* amorphous 2:1:3 indium-gallium-zinc oxide, O atom (bonded to 2 In, 1 Ga and 1 Zn; 2.83 Å from the defect) at an O vacancy holding one H (charge +1; as H on metal; the missing O was bonded to 2 In and 1 Ga; nearest metals In at 2.1 Å, In at 2.3 Å, Ga at 2.7 Å, Zn at 3.0 Å and Ga at 3.2 Å): HSE06 on r2SCAN geometries (remark: such values missed their lab check; a learned potential made the glass; includes a lasting rearrangement of the glass) quadrupole coupling C_Q of ¹⁷O -3.49 MHz
* Ga7AlAs8 in F-43m, #216, B(i), an ordered alloy: r2SCAN with HSE06 band edges (remark: a lower state may be missing) zero phonon line (hole capture at charge -1) 1.06 eV, relaxation energy (hole capture at charge -1) 0.29 eV, emission width at 300 K (hole capture at charge -1) 0.30 eV
* amorphous Ga-Zn mixed oxide with a molar Ga-to-Zn ratio of 1:1, Ga atom (neighbours O at 1.80, 1.82, 1.85 and 1.98 Å; nearest metal Ga at 2.72 Å; 2.71 Å from the defect) at an O vacancy (charge +2; the missing O was bonded to 2 Ga and 1 Zn; nearest metals Ga at 2.7 Å, Ga at 3.2 Å, Ga at 3.3 Å, Zn at 3.4 Å and Ga at 3.5 Å): HSE06 on r2SCAN geometries (remark: such values missed their lab check; a learned potential made the glass; includes a lasting rearrangement of the glass) quadrupole coupling C_Q of ⁷¹Ga 32.4 MHz, field-gradient asymmetry η 0.64
* bixbyite Y2O3, nearest-neighbor Ge(Y)–Si(Y) pair, in its lowest form at each charge: HSE06 (remark: not checked against measurements) lowest principal value of the elastic dipole (positive if it expands the crystal) (charge 0) -11.5 eV, middle principal value of the elastic dipole (positive if it expands the crystal) (charge 0) -5.9 eV, highest principal value of the elastic dipole (positive if it expands the crystal) (charge 0) -4.8 eV
* monoclinic ZrO2, nearest-neighbor Al(Zr)–Si(Zr) pair, charge 0, spin 1/2, about C1 symmetry, nucleus: Zr with 7 O at 2.07 to 2.22 Å, 2.22 Å from the atom with the most spin: DD-PBE0 on HSE06 geometries (remark: a lower, rearranged state exists; the isotropic part is numerically unsure by about 3 MHz; the isotropic part lacks core polarization) isotropic ⁹¹Zr hyperfine coupling a 10.4 MHz
* a single O adatom on monolayer MoTe2: rev-vdW-DF2 (remark: the same calculation in r2SCAN+rVV10 missed its lab check on barriers) hopping diffusion barrier in the easiest direction 0.846 eV
* zinc-blende GaP in F-43m, Mg on Ga's site next to interstitial H, charge 0, Cs symmetry: r2SCAN (remark: the cell may be too small) bond length H-P (at the defect, 64-site cell, one k-point) 1.414 Å, bond length Mg-H (at the defect, 64-site cell, one k-point) 1.908 Å, net spin moment 0 μB
* (001)-oriented anatase-phase TiO2 with HCl adsorbed on its previously bare surface at an areal density of 5.5 nm⁻², removal of one surface atom as H2O(g), 1.28 nm² cell: RPBE//r2SCAN+rVV10 (remark: not checked against measurements; a rebuilt layer, which a real surface needn't reach; an upper bound; the starting surface has a lower form) removal energy (at the easiest site found, with any ligands taken from the surface) 0.56 eV